First-principles data

formula & symmetry & method & remark & energy of mixing from TiIrGe and TiIrSi in the P-6m2 structure [meV/atom] \\
\hline
Ir$_2$Ti$_2$SiGe & P$\bar{6}$m2, hexagonal & PET-MAD-S 1.6 (machine-learned potential) & doubtful: the cell and its end members may not have kept one structure & 7.825 \\